[PET-OMat-S (machine-learned potential)] ordered AlP₀.₆Sb₀.₄ (space group I4̄m2, no. 119) (remark: without LO-TO splitting): top zone-centre optical mode = 413 cm^-1
[DFT-PBEsol] CaIn₂SnO₆ (space group R3, no. 146), under biaxial strain of +1.5% in the (101̄0) plane, other dimensions fixed (remark: without LO-TO splitting): top zone-centre optical mode = 569 cm^-1